Computed values

r2SCAN meta-GGA run on (12-35)-oriented rhombohedral NbMo4 surface [No. 166] finished: workfunction = 3.9 eV
r2SCAN meta-GGA run on Zr4Ru [I4/m], (310) surface finished: workfunction = 4.2 eV
r2SCAN meta-GGA run on (110)-oriented orthorhombic BiReO4 surface [No. 63] finished: workfunction = 3.7 eV
r2SCAN meta-GGA run on (02-21)-oriented rhombohedral Ti4Co3 surface [No. 148] finished: workfunction = 3.6 eV